Calculated properties

## scandium aluminum nitride Sc2AlN3 (I4/mmm, tetragonal)
hybrid DFT (HSE06) results
C33: 409.8 GPa
C44: 202.6 GPa
ν (Hill average): 0.190
longitudinal wave speed cL in a polycrystal: 10.38 km/s
isotropic aggregate VS: 6.422 km/s
θD from the mean sound velocity: 965.4 K

## intermetallic Fe5Ni7 (C2/m, monoclinic)
DFT (r2SCAN) results
V/N: 11.1 A^3/atom

## hafnium cobalt silicide HfCoSi (Pnma, orthorhombic), (001) surface, t_film = 10.5 Å
DFT (PBEsol) results
WF: 3.73 eV

## CuGe2As3 (Cc), (010) surface, 11.9 Å film
DFT (r2SCAN) results
WF: 4.69 eV

## TaAg3Se2Te2 (Cmm2, orthorhombic), S atom occupying a Te lattice site, 1/8 substitution
hybrid DFT (HSE06) results
computed widest DOS gap near the Fermi level EF: 2.105 eV
computed occupied-unoccupied gap: 2.105 eV

## Pt2La2SbP(11-20) surface (P3m1, trigonal), t_film = 4.4 Å
hybrid DFT (HSE06) results
remark: doubtful: this k-mesh is coarse for a metal
CBM depth below vacuum: 2.82 eV

## niobium chromium nitride Nb4CrN5 (I4/m, tetragonal), (100) surface, t_film = 3.4 Å
PBEsol+DMFT results
computed band gap Eg: 0.00 eV

## Pd13Si2 (P-1), (100) surface, 9.7 Å film
DFT (r2SCAN) results
surface energy: 1.72 J/m^2

## intermetallic CoNi5 (P-6m2, hexagonal)
PET-OMat-S (machine-learned potential) results
lowest optical phonon frequency at Γ (imaginary shown as negative): 67.97 cm⁻¹

## beryllium copper bromide BeCu2Br4 (I-42m, tetragonal), Te atom occupying a Br lattice site, 1/20 substitution
SevenNet-0+D3(BJ) (machine-learned potential) results
substitution energy: 1.34 eV

## intermetallic La2Ru3Co (R-3m, rhombohedral), Y atom occupying a La lattice site, 1/8 substitution
PET-OMat-S (machine-learned potential) results
substitution energy: -0.45 eV

## intermetallic Fe6CoNi5Pt2 (Amm2, orthorhombic)
SevenNet-0 (machine-learned potential) results
largest normal-mode wavenumber at the simulation cell's Brillouin-zone center: 245.8 cm⁻¹

## intermetallic BaMgIn3(100) surface (I-4m2, tetragonal), t_film = 4.8 Å
mTASK results
electronic DOS in a window of about ±0.2 eV centered on the Fermi energy: 0.290 states/eV per atom

## Fe2Si3 (P-3m1), neutral Si vacancy (11-fold site), 30-atom cell, Si-rich
DFT (r2SCAN) results
remark: doubtful: a missing or small moment may come from starting with too little spin, or none
defect formation enthalpy ΔHf: 2.76 eV

## Ti2SiN (P6_3/mmc, hexagonal), Sn atom occupying a Si lattice site, 1/8 substitution
PBEsol+DMFT results
max. long-lived d moment (PM state): 0.098 μ_B
maximum instantaneous local moment of a d shell: 1.569 μ_B

## palladium gold telluride Pd8Au2Te (C2/m, monoclinic), (110) surface, t_film = 7.8 Å
r2SCAN+SOC results
electronic DOS in a window of about ±0.2 eV centered on the Fermi energy: 0.802 states/eV per atom